At the r2SCAN+rVV10 level, Rb3OI (P6_3/mmc) shows a shear modulus of 9.6 GPa, a Young's modulus of 24.4 GPa, a Poisson ratio of 0.26, a density of 3.87 g/cm³, a hydrostatic bulk modulus of 17.2 GPa and a universal anisotropy index of 0.01.
At the r2SCAN level, MgCoSn4 (P4/mmm) shows a states at the Fermi level per eV per atom of its element (Co 3d) of 0.93, a states at the Fermi level per eV per atom of its element (Sn 5s) of 0.096 and a states at the Fermi level per eV per atom of its element (Sn 5p) of 0.37.